Computed values

## orthorhombic strontium diiodide [Pnma, No. 62]
PBE results
energy of formation: -1.72 eV per atom
measured: SrI2 (SrI2 type): formation enthalpy -561 kJ/mol

## orthorhombic LiMnO4Ti [Imma, No. 74]
r2SCAN results
energy of formation: -2.67 eV per atom

## rhombohedral As2Fe4Ni3Rb [R-3m, No. 166]
r2SCAN results
energy of formation: -0.20 eV per atom

## cubic LuO2Ti [Fm-3m, No. 225]
r2SCAN results
energy of formation: -2.23 eV per atom

## triclinic Na3VO2(HIO6)·5H2O [P-1, No. 2]
r2SCAN+rVV10 results
energy of formation: -1.34 eV per atom

## YbCrTeO6 [P-31c]
r2SCAN+U results
energy of formation: -2.28 eV per atom

## LaSn [I4/mmm]
PBE results
energy of formation: -0.74 eV per atom

## LiNdS2 [P4/nmm]
r2SCAN results
energy of formation: -1.94 eV per atom

## triclinic As7CsKRb [P1, No. 1]
r2SCAN results
energy of formation: -0.43 eV per atom

## orthorhombic Ba2O7Pb2Sr [Cmc2_1, No. 36]
r2SCAN results
energy of formation: -2.09 eV per atom

## Cs2Fe2WO7 [C2]
PBE results
energy of formation: -1.80 eV per atom

## LiNbO3-type lithium osmate
HSE06 results
energy of formation: -1.35 eV per atom

## orthorhombic As4Cd3Cs2Sn [Ibam, No. 72]
r2SCAN+rVV10 results
energy of formation: -0.45 eV per atom

## rhombohedral MoO5Tl4 [R3c, No. 161]
r2SCAN results
energy of formation: -1.30 eV per atom

## tetragonal barium tetrafluoridobromate(III) [I422, No. 97]
PBEsol results
energy of formation: -1.80 eV per atom

## rhombohedral CoF6Fe [R-3, No. 148]
r2SCAN results
energy of formation: -2.37 eV per atom

## PbHfO3 [R3c]
PBE results
energy of formation: -2.51 eV per atom

## trigonal Li2Se2Ti [P-3m1, No. 164]
r2SCAN results
energy of formation: -1.27 eV per atom

## rhombohedral potassium enneahydridorhenate [R32, No. 155]
r2SCAN results
energy of formation: -0.31 eV per atom

## rhombohedral Fe5LiS8 [R-3m, No. 166]
r2SCAN results
energy of formation: -0.60 eV per atom

## cubic BiPt3 [Pm-3m, No. 221]
PBE results
energy of formation: 0.03 eV per atom

## tetragonal K4NiO4 [P4_2/nmc, No. 137]
r2SCAN results
energy of formation: -1.28 eV per atom

## cubic CdCr2Te4 [Fd-3m, No. 227]
r2SCAN results
energy of formation: -0.49 eV per atom

## CuMnO2(OH)2 [Pm]
r2SCAN+rVV10 results
energy of formation: -1.39 eV per atom